First-principles data

Crystal & Symmetry & Case & Method & Remark & Result \\
\hline
(101) surface of α-cristobalite SiO$_{2}$ with a single-silanol density of 4.9 nm⁻² & - & etch step (*O)Si(CH3)3 + H2O(g) → *OH + Si(CH3)3(OH)(g) (H2O breaking the last Si-O back bond), computational cell spanning 1.63 nm² in the surface plane & r²SCAN+rVV10 & - & r(O–H) (newly formed bond, product) 0.97 Å \\
orthorhombic Si$_{2}$ON$_{2}$ & Cmc2$_{1}$ & Nb$_{\mathrm{Si}}$ defect & DD-RSH-CAM & less sure for a partly filled d or f shell; the carriers may be the host's own; a charge may not be stable; the host's gap may be too wide; this method missed its lab check & ε(2-/3-) − E$_{v}$ 7.62 eV; E$_{c}$ − ε(2-/3-) 0.49 eV \\
clean (100) facet of the cubic polymorph of TaN (distorted structure) & - & surface Ta atom (bonded to H and 5 N; 0.6 Å below the adsorbate-free surface's top heavy atom; one of 2 alike) beside intact adsorbed SiH4, adsorbed at a surface density of 0.65 × 10¹⁴ per cm² & RPBE ΔSCF on r²SCAN+rVV10 geometries & its lab check passed, but had no case like this; the thin slab distorts; the surface is metastable, as it has a lower form; the slab is probably too thin, so it may be 0.4 eV off; its calibration, in a metal, may not carry over; at best metastable, as a reacted form is lower & E$_{B}$(Ta 4f7/2) (E$_{F}$ = 0, calibrated to one experimental line) 23.66 eV \\
monoclinic HfO$_{2}$ & P2$_{1}$/c & Si$_{\mathrm{Hf}}$-N$_{\mathrm{i}}$ pair, charge -1, on the O site with 4 Hf at 2.14 to 2.25 Å, atom: O with 1 N at 1.45 Å and 2 Hf at 2.06 to 2.09 Å, 1.5 Å from the defect & HSE06 ΔSCF on r²SCAN geometries & such values missed their lab check & O 1s XPS chemical shift vs. the equivalent site in the defect-free crystal 0.56 eV; O 1s core-level binding energy shift relative to the average over O sites in the perfect crystal 0.82 eV \\
O_i in a-InGaZnO$_{4}$ & - & charge -1, with O bonded to Ga at 2.08 Å, Zn at 2.11 Å, In at 2.17 Å, In at 2.49 Å & r²SCAN & a learned potential made the glass & Bader charge on that O atom -1.03 e \\
beta-Si$_{3}$N$_{4}$ & - & Ti$_{\mathrm{Si}}$-V$_{\mathrm{N}}$ pair, charge -3, spin 1, on the N site with 3 Si at a mean 1.74 Å, about Cs symmetry, nucleus: Si with 3 N at 1.79 to 1.84 Å and 1 Ti at 2.48 Å, 2.48 Å from the atom with the most spin, mean of 2 alike & DD-PBE0 on HSE06 geometries & the ground state is unsure; the isotropic part lacks core polarization & ²⁹Si Fermi contact term 63.6 MHz; anisotropic ²⁹Si hyperfine constant b (A∥ = a + 2b) -2.41 MHz \\
Σ35 (513)[11-2] symmetric tilt grain boundary in fluorite NiSi2 & - & - & r²SCAN & a lower structure may exist & shortest Ni–Ni interatomic distance 2.48 Å; minimum Ni-Si internuclear distance 2.19 Å; shortest Si–Si interatomic distance 2.31 Å \\
gaseous Cu(hfac)⁺ & - & cation of: (hexafluoroacetylacetonato)copper & ωB97M-V//ωB97X-D3(BJ) & - & ground-state multiplicity 2 \\
titanium at the Σ5 (210)[001] symmetric tilt grain boundary in fcc rhodium & - & 1 solute atom per 0.81 nm² & r²SCAN & only its sign was checked against measurements; the host has moments that may be an artifact & Δ(2γ_int) per solute atom in the Rice-Wang model, solute at its most stable site on either fracture surface (negative = embrittling) -0.22 eV; ΔW$_{sep}$ (solute at its lowest-energy fracture-surface site) -0.04 J/m^2 \\
CHCCHCHCCH* dissociation to CHCCHCHCC* + H* at the (10$\bar{1}$1) surface of ruthenium & - & - & harmonic transition-state theory on optB88-vdW//rev-vdW-DF2 & the same calculation in rev-vdW-DF2 missed its lab check on barriers & log10 of the forward rate constant in s⁻¹ at 200 °C 8.0; log10 of the forward rate constant in s⁻¹ at 300 °C 8.9; log10 of the forward rate constant in s⁻¹ at 400 °C 9.5; log10 of the site-normalized backward rate constant in s⁻¹ at unit coverages, 300 °C 5.6; reactive sticking coefficient at 300 °C (log10) 0.0 \\
Ir(111) slab with a p(2×2) array of O adatoms in threefold fcc positions (¼ monolayer) & - & C atom (in C14H17Ru; bonded to 3 C and Ru; one of 2 alike) of the adsorbed product of the step Ru(EtCp)2 → C14H17Ru* + H* (Ru(EtCp)2 dissociates at a C-H bond of an ethyl's CH3), adsorbed at a surface density of 0.98 × 10¹⁴ per cm² & PBEsol ΔSCF on r²SCAN+rVV10 geometries & its lab check passed, but had no case like this; the product may have lower forms & E$_{B}$(C 1s) (E$_{F}$ = 0, calibrated to one experimental line) 284.25 eV \\
5-layer stack of MoS2 in AbA BcB CbC BaB AcA stacking & - & stacking written from the bottom layer up, anion sites capitalized & HSE06 on r²SCAN+rVV10 geometries & not checked against measurements & calculated E$_{gap}$ 1.47 eV \\